DFT results

r2SCAN ΔSCF run on alpha-quartz silicon dioxide (P3₂21), As–Zr defect pair (As_Si–Zr_Si), charge +1, atom: As with 4 O at 1.66 to 1.69 Å, part of the defect (remark: such values missed their lab check) finished: As 3d XPS chemical shift vs. As on the Si site (q = +1) = -0.38 eV, initial-state contribution to the As 3d core-level shift relative to substitutional As on the Si site in charge state +1 = -0.36 eV, final-state screening term in ΔEB(As 3d) relative to As_Si(q = +1) = -0.02 eV
PBE0-D3(BJ)//ωB97X-D3(BJ) run on the gas-phase dissociative electron attachment e⁻ + GaBr3(SMe2) → GaBr2(SMe2) + Br⁻ (remark: not checked against measurements) finished: thermodynamic energy threshold E_thr at 0 K = 0.47 eV
harmonic transition-state theory on RPBE//rev-vdW-DF2 run on the reaction CH3N(CH2)CH3* → CH3N(CH)CH3* + H* on Al/Ni-terminated NiAl(110) finished: base-10 logarithm of the forward reaction rate constant in s⁻¹ at 200 °C = 5.1, base-10 logarithm of the forward reaction rate constant in s⁻¹ at 300 °C = 6.5, base-10 logarithm of the forward reaction rate constant in s⁻¹ at 400 °C = 7.5, log10 of the reverse reaction rate per site in s⁻¹ at unit coverages and 300 °C = 8.8
HSE06-D3(BJ)//r2SCAN+rVV10 run on LiF surface with (100) orientation, reaction Li* + F* + PMe3(g) → Li vacancy + LiF(PMe3)(g) at a top Li atom (originally bonded to 5 F), surface area of 1.18 nm² per cell (remark: not checked against measurements) finished: overall reaction energy per removed atom = 3.46 eV
HSE06 ΔSCF on r2SCAN geometries run on c-elemental silicon, Al–N defect pair (Al_Si–N_Si), charge 0, atom: N with 3 Si at 1.97 Å and 1 Al at 2.12 Å, part of the defect (remark: such values missed their lab check; one k-point can split like atoms by about 0.3 eV) finished: N 1s XPS chemical shift vs. N on the Si site (q = -1) = 1.64 eV
r2SCAN ΔSCF run on a-In-Ga-O (cation ratio In:Ga = 3:1), Ga atom (with a share of the trapped electrons; neighbours O at 1.88, 1.92 and 1.96 Å; nearest metal In at 2.78 Å; 1.61 Å from the defect) at an O vacancy (charge 0; the missing O was bonded to 2 In and 1 Ga; nearest metals Ga at 1.6 Å, In at 2.0 Å, In at 2.6 Å, In at 2.9 Å and In at 3.7 Å) (remark: not checked against measurements; a learned potential made the glass) finished: Ga 2p binding energy relative to the average for gallium in the defect-free film = -0.49 eV
PBEsol ΔSCF on r2SCAN geometries run on indium gallium zinc oxide (InGaZnO₄) (P2/m), Sn–Zn defect pair (Sn_Ga–Zn_Ga), Ga and Zn ordered in rows, charge 0, atom: O with 3 Zn at 1.99 to 2.05 Å and 1 Sn at 2.07 Å, 2.0 Å from the defect (remark: such values missed their lab check) finished: O 1s BE shift referenced to the same crystallographic site in the pristine host = 0.13 eV, O 1s BE shift referenced to the mean over O sites in the pristine host = 0.23 eV
r2SCAN+rVV10 run on barium-doped HfO₂ in the polar Pca2_1 phase, Ba on 3.12% of cation sites with compensating V_O on 1.56% of O sites, (111) film, +3% biaxial strain, Hf₃₁BaO₆₃ SQS cell, homogeneous polarization switching with polar and spacer layers interchanged finished: volume per cation site at the transition state = 35.71 Å³, calculated bandgap energy (at the transition state) = 4.60 eV
r2SCAN + transition-state theory with a kT/h prefactor run on near-interface oxygen vacancy in a-Al₂O₃/a-InGaZnO₄, 1.4 Å into the amorphous Al2O3 from interface 2, total charge +2, reaction: H in the O vacancy + H on a nearby anion → the vacancy + H2 (remark: one path at one site in one model; the start differs between HSE06 and r2SCAN; not checked against measurements) finished: log10 of the forward rate constant (s⁻¹) from the ZPE-corrected barrier at 125 °C = -2.2, log10 of the forward rate constant (s⁻¹) from the ZPE-corrected barrier at 400 °C = 4.2
DFT (r2SCAN) run on near-interface oxygen vacancy in a-ZrO₂/a-Al₂O₃, 3.0 Å from interface 1 in a-Al₂O₃, coordinated by 3 Al (remark: one site in one model; the glass itself may hold the carrier; not converged with the cell's size; a lower structure may be missing; the same calculation in HSE06 missed its lab check) finished: ε(+2/0) − E_VBM, a-ZrO₂ = 3.55 eV
DD-RSH-CAM run on rock-salt magnesia, Ni in an interstitial position (remark: a lower state may be missing; a further charge may be stable; this method missed its lab check) finished: lower end of the stable charge-state range = 0.00 e
DFT (PBEsol) run on (Mg, F) co-doped rutile TiO₂ with 1 Mg replacing Ti and 2 F replacing O in 16 formula units, lowest in energy of the arrangements tried, relaxed to σij = 0, Cm space group, indexed on the ideal rutile cell with a ≤ b (remark: not checked against measurements; functionals disagree on whether it's polar; the soft mode is very sensitive to the pseudopotentials; the cell is polar, so this may be a frozen ferroelectric's response; undoped rutile TiO2 comes out much too soft; includes local shifts around the defects) finished: ionic polarisation using formal charges = 3.8 μC cm⁻²
r2SCAN+rVV10 run on slab of Pca2_1 HfO₂(001) in contact on both sides with the Si face of short-circuited NiSi₂(001) electrodes, 8 cation planes thick, fluorite-type NiSi2 strained to fit the film, abrupt single-domain model, polarization counted from cubic fluorite, at the interface that the polarization points toward (remark: not checked against measurements; the electrode is strained by up to 6.7%; an electrode reconstructed) finished: areal density of contacts between oxygen in the film and silicon in the electrode = 7.6 per nm², minimum d(O–Si) across the interface (film O, electrode Si) = 1.74 Å, average contact length d_avg from oxygen in the film to silicon in the electrode = 1.74 Å, areal density of contacts between hafnium in the film and silicon in the electrode = 30.6 per nm², minimum d(Hf–Si) across the interface (film Hf, electrode Si) = 2.77 Å, average contact length d_avg from hafnium in the film to silicon in the electrode = 2.90 Å
DFT (r2SCAN) run on wurtzite gallium(III) nitride (P6₃mc), Ca–vacancy defect pair (Ca_Ga–V_N), net magnetization 0 μB (q = +2), 1 μB (q = +1) (remark: such values missed their lab check) finished: reorganization energy in charge state +2, from the optimized geometry of charge state +1 = 0.70 eV, mean number of phonons emitted (Huang–Rhys factor) on relaxing in charge state +2 from the charge +1 geometry = 32, ħΩ (charge +2, +2/+1 configuration coordinate) = 18 meV, reorganization energy in charge state +1, from the optimized geometry of charge state +2 = 0.85 eV, mean number of phonons emitted (Huang–Rhys factor) on relaxing in charge state +1 from the charge +2 geometry = 36, ħΩ (charge +1, +2/+1 configuration coordinate) = 20 meV
detailed balance with unit sticking on r2SCAN+rVV10//rev-vdW-DF2 run on CO₂ on the (111) surface of copper (remark: the same calculation in rev-vdW-DF2 missed its lab check on binding energies) finished: common logarithm of the desorption rate coefficient k_des in s⁻¹ at 200 °C = 11.9, common logarithm of the desorption rate coefficient k_des in s⁻¹ at 300 °C = 12.1, common logarithm of the desorption rate coefficient k_des in s⁻¹ at 400 °C = 12.3
PBE0-D3(BJ)//ωB97X-D3(BJ) run on reaction CF₃CHFCHF₂(g) + e⁻ → CHF₂CHF(g) + CF₃⁻(g), parent molecule: 1,1,1,2,3,3-hexafluoropropane (remark: not checked against measurements) finished: thermodynamic energy threshold E_thr at 0 K = 2.29 eV
transition-state theory on r2SCAN+rVV10 run on clean (100) surface of TiN, reaction RuO4 → RuO3* + O* at a full inhibitor layer of trichloro(propyl)silane (bound by Si(nPr)Cl3 → SiC3H7Cl2* + Cl*; 1.7 per nm²), surface cell area 1.78 nm², p = 10 Pa (remark: not checked against measurements; its electronic state is in doubt; the product can fall back, so it assumes a further step that takes 1 s; with estimated vibrations) finished: log10 of the net rate per site in s⁻¹ at 150 °C, for this reaction in the absence of competing ones = -15.5, log10 of the net rate per site in s⁻¹ at 250 °C, for this reaction in the absence of competing ones = -12.3, log10 of the net rate per site in s⁻¹ at 350 °C, for this reaction in the absence of competing ones = -10.2
B2GP-PLYP-D3(BJ)//ωB97X-D3(BJ) run on gas-phase EI fragmentation pathway GaH(NH₃) + e⁻ → [GaH]⁺ + NH₃ + 2e⁻ (remark: not checked against measurements) finished: thermodynamic energy threshold E_thr at 0 K = 8.75 eV
PBE0-D3(BJ)//ωB97X-D3(BJ) run on gas-phase reaction MoCl5 + Si(NH2)4 → Mo(NH2)Cl4 + SiCl(NH2)3, second reactant: a molecular model of an amino group; surface modeled: silicon nitride (remark: not checked against measurements; a lower saddle may exist) finished: ΔH‡ (298 K, doublet path, vs. separated reactants) = -7.0 kJ mol⁻¹
r2SCAN-D4//PBE0-D3(BJ) run on gas-phase reaction NbEt5 + H2O → NbEt4(OH) + C2H6 (remark: not checked against measurements; the barrier from the reactants' complex may be much higher) finished: enthalpy of activation at 298 K (one step, relative to separated reactants) = 8.7 kJ mol⁻¹
HSE06 on r2SCAN+rVV10 geometries run on a free-standing (100) film of 6 cation layers cut from antipolar orthorhombic (Pbca) HfO2, indexed on a 10.0 × 5.2 × 5.0 Å cell, 2×1 cell, bare (remark: not checked against measurements) finished: γ_surf (mean of both faces) = 1.75 J/m^2, relative energy with the bulk monoclinic (P21/c) phase set to zero = 538.0 meV per cation, E(parent bulk) − E(monoclinic P21/c bulk) = 57.8 meV per cation, absolute vacuum-level difference between the two surfaces = 0.00 eV
hybrid DFT (HSE06) run on regular Si–Si linkage near the (001) Si/SiO₂ interface (model #3), 1.6 Å into the Si from interface 1, total charge 0, reaction: Si-Si + H2O → Si-OH + H-Si (remark: one path at one site in one model; may include a change elsewhere in the stack; not checked against measurements) finished: ΔE‡ (forward) = 2.96 eV, Ea,rev = 3.25 eV, energy change of the reaction (products minus reactants) = -0.29 eV
RPBE//rev-vdW-DF2 run on reaction Ir(EtCp)(chd)* → Ir(chd)* + (EtCp)* on Ir(111), chd: 1,3-cyclohexadiene (remark: DFT didn't follow the whole path; the saddle is mainly another motion than the bond's breaking) finished: ETS − E(gas-phase reactant) = 1.61 eV
r2SCAN-D4//ωB97X-D3(BJ) run on gas-phase ion-pair formation e⁻ + GeMeI2 → GeMeI⁺ + I⁻ + e⁻ (remark: not checked against measurements) finished: thermodynamic energy threshold E_thr at 0 K = 6.96 eV